Simulation summary

crystal	method	remark	bond dissociation energy at 0 K [eV]
gas-phase dissociation YCl2(OtBu) → YCl2 + OtBu	B2GP-PLYP-D3(BJ)//ωB97X-D3(BJ)	not checked against measurements	5.20
the gas-phase dissociation SnMe2(NMe2) → SnMe(NMe2) + CH3	CCSD(T)//ωB97X-D3(BJ)	not checked against measurements	1.16
gas-phase dissociation SbCl2(NEt2) → SbCl2 + NEt2	r2SCAN-D4//ωB97X-D3(BJ)	not checked against measurements	2.15
the gas-phase dissociation LaH(NMe2)2 → LaH(NMe2) + NMe2	ωB97M-V//ωB97X-D3(BJ)	not checked against measurements	3.62
gas-phase dissociation ScH(OiPr)2 → ScH(OiPr) + OiPr	ωB97M-V//ωB97X-D3(BJ)	not checked against measurements	5.08
gas-phase dissociation SiCl3(NEtMe) → SiCl2(NEtMe) + Cl	CCSD(T)//ωB97X-D3(BJ)	not checked against measurements	4.74
gas-phase dissociation SnMe3(NiPr2) → SnMe3 + NiPr2	r2SCAN-D4//ωB97X-D3(BJ)	not checked against measurements	2.34
gas-phase dissociation AlMe2(CH2Ph) → AlMe(CH2Ph) + CH3	CCSD(T)//ωB97X-D3(BJ)	not checked against measurements	3.54
gas-phase dissociation P(NEt2)2(OH) → P(NEt2)(OH) + NEt2	ωB97M-V//ωB97X-D3(BJ)	not checked against measurements	3.06
gas-phase dissociation VH(OEt)3 → V(OEt)3 + H	ωB97M-V//ωB97X-D3(BJ)	not checked against measurements	2.13
the gas-phase dissociation P(NEtMe)2(OH) → P(NEtMe)(OH) + NEtMe	B2GP-PLYP-D3(BJ)//ωB97X-D3(BJ)	not checked against measurements	3.01
Ga(SiCl₃)Cl₂ → GaCl₂ + SiCl₃ (gas phase)	CCSD(T)//ωB97X-D3(BJ)	not checked against measurements	2.92